Computed values

rhombohedral MgCrCl$_{6}$ [R$\bar{3}$, no. 148] | r²SCAN | lowest optical phonon frequency at Γ (imaginary shown as negative): 107.8 1/cm
tetragonal Cu$_{3}$Ga [I4/mmm, no. 139] | MACE-MPA-0 (machine-learned potential) | lowest optical phonon frequency at Γ (imaginary shown as negative): 128.9 1/cm
tetragonal Nb$_{4}$Ir$_{4}$Ga$_{2}$BiSb [I$\bar{4}$, no. 82] | MACE-MPA-0 (machine-learned potential) | lowest optical phonon frequency at Γ (imaginary shown as negative): 86.27 1/cm
PdP2O6 [Pmna] | r²SCAN | lowest optical phonon frequency at Γ (imaginary shown as negative): 43.74 1/cm
tetragonal Ca$_{8}$LiPd$_{3}$ [P422, no. 89] | MACE-MPA-0 (machine-learned potential) | lowest optical phonon frequency at Γ (imaginary shown as negative): -39.36 1/cm
trigonal Ga$_{2}$Al$_{2}$N$_{3}$As [P3m1, no. 156], at 5 GPa | GGA-PBEsol | lowest optical phonon frequency at Γ (imaginary shown as negative): 35.06 1/cm
rhombohedral Cd$_{3}$Hg$_{2}$Te$_{5}$ [R3m, no. 160] | GGA-PBEsol | lowest optical phonon frequency at Γ (imaginary shown as negative): 18.29 1/cm
orthorhombic Y$_{2}$Pd$_{2}$Ge [Immm, no. 71] | MACE-MPA-0 (machine-learned potential) | lowest optical phonon frequency at Γ (imaginary shown as negative): 37.30 1/cm
Y2In [P63/mmc], +2.4% uniaxial strain along [1-100], other dimensions held | HSE | lowest optical phonon frequency at Γ (imaginary shown as negative): 67.14 1/cm
BaSrHf2O6 [R3, No. 146], [0001], [11-20] shear strain component = +0.75% | GGA-PBEsol | lowest optical phonon frequency at Γ (imaginary shown as negative): 102.2 1/cm | relative permittivity ε$_{r}$ (electronic contribution, averaged over directions): 4.061 | long-wavelength refractive index n$_{∞}$ averaged over polarisation directions: 2.015
In2Ga3P2As3 [Imm2], +2% biaxial strain in the (001) plane, other dimensions held | GGA-PBEsol | lowest optical phonon frequency at Γ (imaginary shown as negative): 49.32 1/cm
tetragonal Al$_{2}$SbAs [P4/mmm, no. 123], +1.2% uniaxial deformation along [110] | PET-OMat-S (machine-learned potential) | lowest optical phonon frequency at Γ (imaginary shown as negative): -81.52 1/cm
rhombohedral scandium iodide [R$\bar{3}$, no. 148], (0001) biaxial strain, ε = -1.5% | PET-OMat-S+D3(BJ) (machine-learned potential) | lowest optical phonon frequency at Γ (imaginary shown as negative): 47.79 1/cm
tetragonal LaRh$_{2}$B$_{2}$N [I4/mmm, no. 139] | GGA-PBEsol | lowest optical phonon frequency at Γ (imaginary shown as negative): 116.3 1/cm
cubic HfV$_{3}$ [Fm$\bar{3}$m, no. 225] | PET-MAD-S 1.6 (machine-learned potential) | lowest optical phonon frequency at Γ (imaginary shown as negative): 158.7 1/cm
TiSi2-type RuAl$_{2}$, (001) biaxial strain, ε = -3% | LDA | lowest optical phonon frequency at Γ (imaginary shown as negative): 142.9 1/cm
hexagonal xenon [P6$_{3}$/mmc, no. 194], at 4.5 GPa | r²SCAN+D3(BJ) | lowest optical phonon frequency at Γ (imaginary shown as negative): 44.57 1/cm
cubic FeCo$_{2}$Pb [Fm$\bar{3}$m, no. 225] | GGA-PBEsol | lowest optical phonon frequency at Γ (imaginary shown as negative): 149.7 1/cm
monoclinic Pb$_{3}$Se$_{2}$Te [C2/c, no. 15] | GGA-PBEsol | lowest optical phonon frequency at Γ (imaginary shown as negative): 25.13 1/cm
MoIr4Al3 [P4/mmm] | GGA-PBEsol | lowest optical phonon frequency at Γ (imaginary shown as negative): 72.21 1/cm
CsRb2LuI6 [R3] | PET-MAD-S 1.6+D3(BJ) (machine-learned potential) | lowest optical phonon frequency at Γ (imaginary shown as negative): 24.11 1/cm
NaLiCdO2 [P3m1], -3% biaxial strain in the (11-20) plane | GGA-PBEsol | lowest optical phonon frequency at Γ (imaginary shown as negative): 121.0 1/cm
t-hafnium oxide, at 7.5 GPa | r²SCAN | lowest optical phonon frequency at Γ (imaginary shown as negative): 114.9 1/cm
Zn4SSe2Te [I-42m] | PET-MAD-S 1.6+D3(BJ) (machine-learned potential) | lowest optical phonon frequency at Γ (imaginary shown as negative): 70.84 1/cm | κ$_{l}$,avg (300 K): 14.61 W/mK | lattice thermal conductivity perpendicular to the c axis at 300 K: 14.77 W/mK | lattice thermal conductivity κ$_{L}$ along c at 300 K: 14.30 W/mK | Tr(κ$_{L}$)/3 at 300 K with zero isotopic mass variance: 15.31 W/mK
trigonal InAl$_{2}$PAs$_{2}$ [P3m1, no. 156] | GGA-PBEsol | lowest optical phonon frequency at Γ (imaginary shown as negative): 46.97 1/cm | κ$_{l}$,avg (300 K): 17.64 W/mK | lattice thermal conductivity perpendicular to the c axis at 300 K: 20.57 W/mK | lattice thermal conductivity κ$_{L}$ along c at 300 K: 11.78 W/mK | Tr(κ$_{L}$)/3 at 300 K with zero isotopic mass variance: 17.66 W/mK
trigonal PbGe$_{4}$C [P3m1, no. 156], with the lattice vectors of SnGe$_{4}$C | PET-MAD-S 1.6 (machine-learned potential) | lowest optical phonon frequency at Γ (imaginary shown as negative): 18.63 1/cm
orthorhombic Mo$_{2}$InSn$_{3}$ [Fmm2, no. 42] | HSE | lowest optical phonon frequency at Γ (imaginary shown as negative): 102.7 1/cm
rhombohedral Zn$_{6}$S$_{3}$Se$_{2}$Te [R3m, no. 160] | r²SCAN | lowest optical phonon frequency at Γ (imaginary shown as negative): 32.21 1/cm | κ$_{l}$,avg (300 K): 10.40 W/mK | lattice thermal conductivity perpendicular to the c axis at 300 K: 11.76 W/mK | lattice thermal conductivity κ$_{L}$ along c at 300 K: 7.691 W/mK | Tr(κ$_{L}$)/3 at 300 K with zero isotopic mass variance: 10.80 W/mK
Sc2AuIn [P4/mmm], at 2 GPa | LDA | lowest optical phonon frequency at Γ (imaginary shown as negative): 83.13 1/cm
V3B4 [Immm], on the lattice of Mo3B4 | SevenNet-l3i5 (machine-learned potential) | lowest optical phonon frequency at Γ (imaginary shown as negative): 144.3 1/cm
tetragonal HfTiZnIn [P4mm, no. 99], (001) biaxial strain, ε = +1.2% | HSE | lowest optical phonon frequency at Γ (imaginary shown as negative): 98.30 1/cm
La2Ba2S3OCl2 [Pm] | GGA-PBEsol | lowest optical phonon frequency at Γ (imaginary shown as negative): -83.40 1/cm | relative permittivity ε$_{r}$ (electronic contribution, averaged over directions): 4.143 | long-wavelength refractive index n$_{∞}$ averaged over polarisation directions: 2.035